Formula, Space group, System, Method, Remark, Result
Mn at the [11̄0]-tilt Σ11 (113) symmetric grain boundary in fcc Rh, -, "substitutional solute on the Rh site, 1.19 atoms nm⁻²", r2SCAN + Landauer transport, this method missed its lab check on pure metals' clean boundaries; what a magnetic solute adds depends strongly on the functional; may not be converged, spin-up resistance-area product 0.445 fΩ m²; specific resistance for spin-down electrons 0.479 fΩ m²
gas-phase dissociative electron attachment e⁻ + HfMeF3 → HfF3⁻ + CH3, -, -, r2SCAN-D4//ωB97X-D3(BJ), not checked against measurements, thermochemical threshold at 0 K 2.22 eV
bare Si(100) in the p(2×2) buckled-dimer reconstruction, -, "C atom (in C2H6Ga; bonded to 3 H and Ga; one of 2 alike) of reacted GaMe3 (split into C2H6Ga (on Si) and CH3 (on Si)), adsorption density 0.85 nm⁻²", PBEsol ΔSCF on r2SCAN+rVV10 geometries, "its lab check passed, but had no case like this; other products may be lower", "C 1s core-level binding energy (CLBE, from the surface's pre-adsorption vacuum level, aligned to one measured peak) 288.89 eV"
"AlN(0001), with NH2 on three in four of the top Al atoms and NH3 on the rest", -, "Cl atom (bonded to Al of the surface; accepting 4 H bonds from N) of reacted Si2Cl6 (split into Cl5H2NSi2 (with NH2 from the slab, with no bond to the surface) and Cl (on Al)), coverage 1.00 per nm²", r2SCAN+rVV10, the slab has an unscreened polarization field; other products may be lower, Cl–Al(surf) bond length 2.23 Å; closest H···acceptor contact distance in hydrogen bonds received from N–H groups 2.29 Å; Δz above the uppermost heavy atom of the adsorbate-free surface 0.3 Å
one tin atom incorporated on the ruthenium sublattice of RuAl at 4.3 Å below the aluminum-terminated (100) face, -, -, r2SCAN+rVV10 on rescaled rev-vdW-DF2 geometries, the same calculation in rev-vdW-DF2 missed its lab check on pure metals, E_f(Sn_Ru) with μ_Sn from solid α-Sn and μ_Ru from solid Ru 1.10 eV
MoO₂I adsorbed on the Si-terminated Mo₅Si₃(110) surface, -, -, detailed balance with unit sticking on optB88-vdW//rev-vdW-DF2, the same calculation in rev-vdW-DF2 missed its lab check on binding energies, log10(kd/s⁻¹) for desorption at 200 °C -26.9; log10(kd/s⁻¹) for desorption at 300 °C -18.9; log10(kd/s⁻¹) for desorption at 400 °C -13.2
CCCC(ads) → 2 C2(ads) on NbSi₂(101̄2) with Si termination, -, -, optB88-vdW//rev-vdW-DF2, the same calculation in rev-vdW-DF2 missed its lab check, reaction barrier measured from the adsorbed reactant 1.33 eV
reaction TiCp(NH)Cl2* → TiCpCl2* + NH* on N/Ti-terminated TiN(100), -, -, RPBE//rev-vdW-DF2, this method puts whole depositions too far uphill, reaction energy with each species adsorbed separately 1.00 eV
α-Al2O3, R-3c, "C on Al's site next to interstitial H, charge +1, spin 1/2, about C1 symmetry, nucleus: O with 1 C at 1.39 Å and 3 Al at 1.95 to 2.22 Å, 1.39 Å from the atom with the most spin", hybrid DFT (HSE06), this charge is never the stable one, "Fermi contact hyperfine coupling a_iso of ¹⁷O -14.6 MHz; axial component of the ¹⁷O hyperfine tensor, (A∥ − A_iso)/2 -14.2 MHz; ¹⁷O quadrupole coupling constant -8.98 MHz; quadrupolar asymmetry parameter ηQ 0.24; atomic spin population (Voronoi partitioning) 0.070 electrons; spin-up minus spin-down s occupation in the atom's PAW sphere 0.002 electrons"
a-In–Ga–Zn–O with cation ratio In:Ga:Zn = 3:1:1, -, "Zn atom (bonded to 5 O; 3.15 Å from the defect) at an O vacancy (charge 0; the missing O was bonded to 2 In and 2 Zn; nearest metals In at 1.8 Å, Zn at 2.0 Å, Zn at 2.1 Å, In at 2.4 Å and Zn at 3.2 Å)", DFT (r2SCAN), such values missed their lab check; a learned potential made the glass, ⁶⁷Zn quadrupolar coupling constant C_Q -25.2 MHz; ηQ 0.41
SiHCl on Ni-terminated delta-Ni₂Si(100) (axes b < a < c), -, -, rev-vdW-DF2, -, "q_ads (Bader) 0.16 e; ΔWF on adsorption, 1.05 nm² per adsorbate 0.23 eV; highest harmonic wavenumber of the adsorbate 1513 cm^-1"
"C at the Ir/SiO₂ coincidence phase boundary, (111) plane of Ir against the O-terminated (0001) plane of α-quartz SiO₂", -, "A = 0.83 nm² per solute, coincidence lattice of 13:4 surface meshes, azimuthal rotation 13.9°, SiO₂ strained by -0.4% and -0.4%", DFT (r2SCAN), "not checked against measurements; an idealized interface, with no sites tried inside the SiO2; the partner has distorted; a lower, rearranged form isn't counted; the fracture surfaces are metastable; the bare oxygen-rich face may have a lower form", "E_seg,FS (interstitial site in bulk Ir, solute on the Ir fracture surface, negative if favourable) -2.42 eV"
an isolated pair of neutral Ca and Mn atoms, -, "lowest electronic state found, spin-unrestricted", scalar-relativistic Hartree-Fock, unlike r2SCAN's, difference between the numbers of majority- and minority-spin electrons at 1.2 Å 3; difference between the numbers of majority- and minority-spin electrons at 1.3 Å 3; difference between the numbers of majority- and minority-spin electrons at 1.4 Å 3; difference between the numbers of majority- and minority-spin electrons at 2 Å 5; difference between the numbers of majority- and minority-spin electrons at 2.2 Å 5; difference between the numbers of majority- and minority-spin electrons at 2.6 Å 7
HfN, Fm-3m, "dissolved Ru, rich limits set by the pure elements or spontaneous vacancies, ignoring other compounds", RPBE on r2SCAN geometries, the same calculation in r2SCAN missed its lab check; this route is in doubt, "equilibrium activation energy for diffusion by the Hf vacancy mechanism, relative to its most stable site (Hf-rich limit) 3.26 eV; equilibrium Ea for Hf-vacancy-assisted diffusion from the ground-state site, N-rich 2.50 eV"
RP-structured Sr₃Zr₂O₇, -, "stress-free crystal, space group 36 (Cmc21), undistorted RP cell directions, a no longer than b", DFT-PBEsol, the same calculation in r2SCAN+rVV10 missed its lab check, "soft-mode frequency along the a axis 134 cm^-1; frequency of the b-polarised soft phonon 134 cm^-1; soft phonon frequency for polarization along c 152 cm^-1; fractional soft-mode contribution to ε_ion along a 0.19; soft-mode fraction of the ionic dielectric tensor component ε_ion,bb 0.19; soft-mode fraction of the ionic dielectric constant along c 0.16"
amorphous InGaZnO4, -, "In atom (neighbours O at 2.10, 2.11, 2.13 and 2.33 Å; H at 1.81 Å; nearest metal Ga at 2.91 Å; 1.81 Å from the defect) at interstitial H (charge -1; as H on metal; nearest metals In at 1.8 Å, In at 2.0 Å, Ga at 3.0 Å, Ga at 3.0 Å and In at 3.1 Å)", HSE06 on r2SCAN geometries, "such values missed their lab check, which had only other elements; a learned potential made the glass; usually not the lowest form at this charge; includes a lasting rearrangement of the glass", nuclear quadrupole interaction constant C_Q(¹¹⁵In) -176 MHz; ηQ 0.55